Within DFT (r2SCAN), an O atom (bonded to 2 In and 2 Ga; 2.75 Å from the defect) at an O vacancy (charge 0; the missing O was bonded to 1 In and 3 Ga; nearest metals Ga at 1.5 Å, Ga at 2.0 Å, Ga at 2.4 Å, In at 2.5 Å and Ga at 3.2 Å) in non-crystalline In–Ga–Zn oxide with [In]:[Ga]:[Zn] = 1:4:1 (remark: such values missed their lab check; a learned potential made the glass; the sign means little, as η is near 1) is found to have a C_Q(¹⁷O) of -3.22 MHz and an EFG asymmetry parameter η of 0.97.